Simulation summary

Compound, Space group, Method, Remark, Energy of formation [eV/atom]
tetragonal Mg2Sc2Zr, #139, SevenNet-l3i5 (machine-learned potential), doubtful: it relaxed to a cell whose proportions differ from the given one's by over 8%, -0.03